Simulation summary

| Compound | Symmetry | Case | Theory | Remark | Average electron effective mass [m₀] |
|---|---|---|---|---|---|
| As1 Nb2 O10 Ta1 | Pm | -1% uniaxial strain along [010] | DFT-r2SCAN | - | 0.75 |
| Ga2Al2SbPAs2 | Aem2 | - | WC | - | 0.14 |
| C2 Si1 Ti1 | P6₃mc | +0.8% biaxial strain in the (11-20) plane | DFT-PBE | doubtful: the k-points may have missed a band edge, or a crossing of bands | 0.72 |
| H3 I1 Sr2 | P3̄m1 | -1% uniaxial strain along [1-100] | DFT (LDA) | doubtful | 0.62 |
| Ba2 F1 N1 | P3̄m1 | +4.5% biaxial strain in the (0001) plane, other dimensions held | GLLB-SC | - | 0.38 |
| Al4 Hf1 O10 Ti1 | Amm2 | -2.4% biaxial strain in the (001) plane | DFT-PBEsol | - | 4.53 |
| Ge1 O4 Si1 | I4̄ | -3% uniaxial strain along [100] | DFT-PBE | - | 0.55 |
| Sr2ScTaO6 | P4/mmm | - | DFT-r2SCAN | doubtful | 0.46 |
| Al2 N5 Sc2 Y1 | Imm2 | - | AM05 | - | 0.28 |
| alpha-SnSe | Pnma | - | DFT-r2SCAN | doubtful | 0.21 |
| Cr1 Rb4 S4 | P4̄3m | - | optB88-vdW | - | 1.45 |
| Ge1 O8 Sc4 | C2/m | - | DFT (LDA) | doubtful | 2.10 |